Computed values

1. crystalline Pd3Ru in contact with amorphous Al2O3, interfacial oxygen 4.5 nm⁻²: DFT (r2SCAN) (remark: a learned potential made the glass) vacuum work function of the separated metal slab 6.066 eV, unrelaxed W_sep 1.832 J m-2